Computed values

| Formula | Space group | Case | Functional | Remark | γ_surf [J/m^2] |
|---|---|---|---|---|---|
| Ca2TiO4 | Pbca | (001) surface | DFT-r2SCAN | - | 0.96 |
| spinel Lu₂CdSe₄ | - | (100) surface | r2SCAN+rVV10 | may be polar | 0.81 |